We ran BLYP on a neutral Ru-on-V antisite (site 1 of 2) in V2Ru3Ir3 in Pm (32-atom cell) and found that its mean density of states in a window of roughly ±0.4 eV centred on E<sub>F</sub> is 0.851 states/eV per atom.